Simulation summary

With r2SCAN, we obtain for TiMo2 (space group I4/mmm) a volume per atom of 15.7 Å3/atom.